* MgCdTe2 (C2/m), (010) surface, 4.2 Å film: MS-B86bl ionization energy 4.91 eV
* VMoTaO6 (101) (P-421m), t_film = 8.3 Å: MS1 electron affinity 4.51 eV
* YCuIn (P-62m): optB88-vdW density of states within about 0.4 eV of the Fermi level 0.532 states/eV per atom
* HfTiSi2O8 (Immm): HSE06 hybrid DFT calculated band gap 3.10 eV
* La2Pd6Al (P-3m1): SevenNet-l3i5 (machine-learned potential) volume 19.6 Å³/atom
* ordered Ta0.5Nb0.5S2 (Pm): DFT-LDA (remark: doubtful: the cells may differ in a second way, such as a distortion that only some of them made, so their differences needn't come from the stated change) density of states within about 0.4 eV of the Fermi level 0.665 states/eV per atom
* CrCo5As (P4/mmm), Cr_{As}^× center, 28-atom supercell, referenced to the pure elements: PET-OMat-S (machine-learned potential) defect formation energy 2.17 eV
* Sr2Ru3O8 (110) (C2/m), t_film = 5.4 Å: HSE06 hybrid DFT net moment 0.15 μB/atom
* brownmillerite-type Ca2Al2O5, Cd_{Al} center (4-fold site), sublattice concentration 1/8: r²SCAN+D3(BJ)-ATM (remark: doubtful: the moment doesn't fit the electron count, so bands are partly filled on this k-mesh) net spin moment of the cell 0.778 μB, largest spin moment on one atom 0.157 μB
* ScMnFe4 (F-43m), Mo substituting for Fe, 6.25% Mo: PBEsol+DMFT largest lasting moment of a d shell in the paramagnet 3.668 μB, largest instantaneous moment of a d shell 3.801 μB
* Cs2HfBrCl4I (I4mm): DFT (PBEsol) transverse speed of sound in a polycrystal 1.183 km/s, elastic Debye temperature 121.0 K
* PaCl4, (001) surface slab, around 8 Å in thickness: DFT (PBEsol) largest spin moment on one atom 0.971 μB
* Pt2AgSe4 (P2/m), Pt_{Ag}^× center, calculated in a cell of 28 atoms: HSE06 hybrid DFT calculated widest gap near the Fermi level 0.310 eV, calculated gap between filled and empty levels 0.000 eV
* MgCd3Te2Se2 (Cmm2): r2SCAN meta-GGA volume 31.4 Å³/atom
* IrPTe (010) (Pca21), t_film = 18.2 Å: SCAN+rVV10 electron affinity 4.34 eV
* Li3Al2GaO6 (Cm): DD-RSH-CAM calculated band gap 5.28 eV